Simulation summary

Task: estimate the r²SCAN result for a Ga atom (bonded to 5 O; to 4 O without the defect; 2.77 Å from the defect) at an O vacancy (charge +2; the missing O was bonded to 2 Ga and 3 Zn; nearest metals Zn at 2.1 Å, Ga at 2.2 Å, Zn at 2.4 Å, Zn at 2.4 Å and Ga at 2.8 Å) in low-density a-InGaZnO₄ (ρ = 5.53 g/cm³) (remark: such values missed their lab check; a learned potential made the glass; includes a lasting rearrangement of the glass).
Answer: ⁷¹Ga NMR quadrupolar coupling parameter C_Q -16.9 MHz and η (EFG) 0.85

Task: estimate the r2SCAN+rVV10 result for bis(ethylcyclopentadienyl)ruthenium adsorbed on a full inhibitor layer of trichloro(propyl)silane (bound by Si(nPr)Cl3 → SiC3H7Cl* + 2 Cl*; 1.3 per nm²), less one molecule per cell, on bare Ru(0001) (1.57 nm² cell) (remark: not checked against measurements).
Answer: molecular adsorption energy (negative if bound) -2.85 eV

Q: What does ωB97M-V//r2SCAN+rVV10 give for the reaction O-SiH3* + NH3 → O-SiH2(NH2)* + H2 (co-reactant's ligand exchange; following O-H* + SiH3(NiPr2) → O-SiH3* + HNiPr2; the grafted Si is bonded to one O of the surface) on SiO₂(101) surface (α-cristobalite) bearing 4.9 OH/nm² as single silanols (A = 1.63 nm² per surface cell) (remark: not checked against measurements)?
A: The ΔE_ads before reaction (negative if bound) is -0.65 eV, the reaction energy from separated reactants to separated products is -0.85 eV, the ΔE_rxn from the separated reactants to the adsorbed products, prior to desorption is -0.92 eV and the desorption energy of the volatile product is 0.07 eV.

Q: What does r2SCAN+rVV10 give for the etch step (*Si)(*SiH)2SiH + CF2(g) → (*SiH)2SiH-CF2-*Si (CF2 inserting into the Si-Si back bond) on H-terminated Si(110) (one H per surface Si atom) (simulation cell of 1.25 nm²)?
A: The outward dipole moment of the cell at the TS relative to the unreacted surface is 0.02 e Å, the Hirshfeld (stockholder) charge of the reacting carbon atom in the activated complex is 0.12 e and the shift in the cell's outward dipole moment in the adsorbed-product state, referenced to the surface before the step is -0.08 e Å.

Task: estimate the harmonic transition-state theory on rev-vdW-DF2 result for the reaction IrCp(CO)2* → IrCp(CO)* + CO* on Ir(111) (remark: this method missed its lab check on barriers).
Answer: decadic logarithm of the forward rate coefficient in s⁻¹ at 200 °C 9.5, decadic logarithm of the forward rate coefficient in s⁻¹ at 300 °C 10.2, decadic logarithm of the forward rate coefficient in s⁻¹ at 400 °C 10.7, 300 °C reverse rate constant per site at unit coverages, log10(k/s⁻¹) 6.0 and log10 of the reaction probability per incident gas molecule at 300 °C 0.0

Q: What does r2SCAN+rVV10 give for one Ga atom on free-standing monolayer 1H-WS2 with one W vacancy (where it lands) (remark: this method missed its lab check)?
A: The distance from the sheet's mid-plane is 0.00 Å.

Task: estimate the scalar-relativistic ωB97M-V result for the Sb–Re pair (neutral atoms, isolated) (unrestricted formalism, lowest electronic state obtained) (remark: unlike r2SCAN's).
Answer: net number of unpaired spins at a separation of 0.45 Å 2, net number of unpaired spins at a separation of 1.8 Å 2 and net number of unpaired spins at a separation of 2.4 Å 2

Q: What does ωB97M-V/SMD//B3LYP-D4 give for the aqueous cleavage of the V-O bond of VO(OH)2-OVO(OH)2 (a cluster model of V2O5) by OH⁻ (3 further explicit waters, etchant at 1 mol/L, hydrolysis) (remark: this method missed its lab check; the change with temperature is unreliable; the metal has fewer neighbors than in many solids, so may react far more easily than its film; the metal may hold too few waters; ωB97M-V's barriers on metals are below measured ones; forms with a further bridge, which can be much lower, were left out)?
A: The Gibbs energy of activation at 80 °C taken as the largest increase from the reactants or any preceding minimum is 39.4 kJ mol⁻¹ and the log10(k_Eyring/s⁻¹) per bond at 80 °C with 1 mol/L etchant is 7.0.